Computed values

compound & case & functional & remark & minimum bond distance r_min(Si–Ni) [angstrom] & largest bond length d(Si–Ni) [angstrom] & bond length d(Si-Si) [angstrom] & substrate–adsorbate bond distance d(Si–Cl) [angstrom] \\
\hline
pristine NiSi(010) in the Pnma setting with b as the smallest lattice parameter & surface Si atom (bonded to 4 Ni and Si, and to Cl of the adsorbate; 0.1 Å above the adsorbate-free surface's top heavy atom; one of 2 alike) beside reacted Cl2 (split into 2 × Cl (on Si)), θ = 0.89 nm⁻² & r2SCAN+rVV10 & the thin slab distorts; the surface is metastable, as it has a lower form; other products may be lower & 2.26 & 2.44 & 2.48 & 2.09 \\